TaNb3P4 [Pmm2] (+2.4% biaxial strain in the (010) plane, other dimensions held) was studied in r2SCAN (remark: doubtful), where its strain energy per atom equals 23.55 meV per atom.
Ni$_3$Cu$_5$ [Cm, No. 8] (+2.25% isotropic strain within the (001) plane) was studied in EAM (force field), where its strain energy per atom equals 6.410 meV per atom and its average of the two in-plane principal stresses (tension taken as positive) equals 3.656 GPa.
Within PET-OMat-S (machine-learned potential), WMo$_6$CrN$_8$ [Pm, No. 6] (-2% isotropic strain within the (001) plane) is found to have a strain energy per atom of 17.62 meV per atom and an average of the two in-plane principal stresses (tension taken as positive) of -14.86 GPa.
Within PBE, CdZnSnO$_4$ [Pmma, No. 51] (biaxially strained by +1.6% in the (001) plane, cell otherwise fixed) is found to have a strain energy per atom of 5.700 meV per atom and an average of the two in-plane principal stresses (tension taken as positive) of 4.355 GPa.
Within PBE, ZrO2 [P42/nmc] (+1% uniaxial strain along [001], other dimensions held) is found to have a strain energy per atom of 0.765 meV per atom and a σ$_{uniaxial}$ (tensile > 0) of 2.387 GPa.
Within PBEsol, Sn$_2$GeSe$_3$ [P$\bar{3}$m1, No. 164] (-1.5% isotropic strain within the (10$\bar{1}$0) plane) is found to have a strain energy per atom of 3.695 meV per atom and an average of the two in-plane principal stresses (tension taken as positive) of -1.562 GPa.
Within PET-MAD-S 1.6 (machine-learned potential), SrPdO$_2$ [P4/mmm, No. 123] (+2% isotropic strain within the (100) plane) is found to have a strain energy per atom of 8.116 meV per atom and an average of the two in-plane principal stresses (tension taken as positive) of 4.341 GPa.
CuMnSb [I-4m2] (+2.25% biaxial strain in the (110) plane, other dimensions held) was studied in MACE-MPA-0 (machine-learned potential), where its strain energy per atom equals 7.742 meV per atom and its average of the two in-plane principal stresses (tension taken as positive) equals 2.780 GPa.
Within PBEsol, zincblende SnSi (-1.5% isotropic strain within the (111) plane) is found to have a strain energy per atom of 5.536 meV per atom and an average of the two in-plane principal stresses (tension taken as positive) of -2.240 GPa.
Within PBEsol, Cu5NiSn2 [Amm2] (-2% biaxial strain in the (010) plane) (remark: doubtful) is found to have a strain energy per atom of 4.870 meV per atom.
WMoO6 [P4cc] (+2% biaxial strain in the (110) plane, other dimensions held) was studied in PET-OMat-S (machine-learned potential) (remark: doubtful), where its strain energy per atom equals 8.807 meV per atom and its average of the two in-plane principal stresses (tension taken as positive) equals 4.977 GPa.
Within PET-OMat-S (machine-learned potential), SnSi3Ge4 [Pmm2] (+1% biaxial strain in the (001) plane) is found to have a strain energy per atom of 1.626 meV per atom and an average of the two in-plane principal stresses (tension taken as positive) of 1.089 GPa.
CoPt2Ni [Pmmm] (-4.5% biaxial strain in the (001) plane, other dimensions held) was studied in SevenNet-l3i5 (machine-learned potential), where its strain energy per atom equals 99.85 meV per atom and its average of the two in-plane principal stresses (tension taken as positive) equals -30.52 GPa.
Within MACE-MPA-0 (machine-learned potential), Al$_4$P$_3$As [I$\bar{4}$2m, No. 121] (biaxially strained by +1% in the (001) plane, cell otherwise fixed) is found to have a strain energy per atom of 2.711 meV per atom and an average of the two in-plane principal stresses (tension taken as positive) of 2.005 GPa.
Within r2SCAN, chalcopyrite zinc germanium arsenide (biaxially strained by +4.5% in the (001) plane, cell otherwise fixed) is found to have a strain energy per atom of 40.43 meV per atom and an average of the two in-plane principal stresses (tension taken as positive) of 5.721 GPa.
hcp Re [P63/mmc] (+0.75% biaxial strain in the (0001) plane) was studied in PET-OMAD-S (machine-learned potential), where its strain energy per atom equals 2.888 meV per atom and its average of the two in-plane principal stresses (tension taken as positive) equals 4.256 GPa.
Within GFN1-xTB (tight binding), Ga$_4$P$_2$AsSb [Cm, No. 8] ([100], [010] shear strain component = +1.5%) is found to have a strain energy per atom of 0.413 meV per atom and a shear stress τ of 0.364 GPa.
Within PBEsol, SnGeSi$_6$ [R3m, No. 160] (biaxially strained by +3.6% in the (0001) plane, cell otherwise fixed) is found to have a strain energy per atom of 33.29 meV per atom and an average of the two in-plane principal stresses (tension taken as positive) of 6.234 GPa.
FeZn$_{13}$ [C2/m, No. 12] (biaxially strained by +1.5% in the (001) plane, cell otherwise fixed) was studied in PBEsol (remark: doubtful), where its strain energy per atom equals 4.188 meV per atom.
Within PET-MAD-S 1.6 (machine-learned potential), Ba$_2$ZrSnO$_6$ [P4/mmm, No. 123] ([001] axis strained uniaxially by -1.5%) is found to have a strain energy per atom of 3.036 meV per atom and a σ$_{uniaxial}$ (tensile > 0) of -4.510 GPa.
Within PBE, In$_3$AlO$_6$ [R3, No. 146] ([11$\bar{2}$0], [0001] shear strain component = +4.5%) is found to have a strain energy per atom of 4.988 meV per atom and a shear stress τ of 2.961 GPa.
Within MACE-MPA-0 (machine-learned potential), AgCuAl$_2$ [Pmm2, No. 25] ([001] axis strained uniaxially by +3%) is found to have a strain energy per atom of 3.148 meV per atom and a σ$_{uniaxial}$ (tensile > 0) of 2.030 GPa.
ZnCdO$_2$ [Cm, No. 8] (+2% isotropic strain within the (010) plane) was studied in PET-OMAD-S (machine-learned potential), where its strain energy per atom equals 4.812 meV per atom and its average of the two in-plane principal stresses (tension taken as positive) equals 2.917 GPa.
Within PBE, AgAuTe [Cmcm, No. 63] ([001] axis strained uniaxially by -1.5%) is found to have a strain energy per atom of 0.425 meV per atom and a σ$_{uniaxial}$ (tensile > 0) of -0.344 GPa.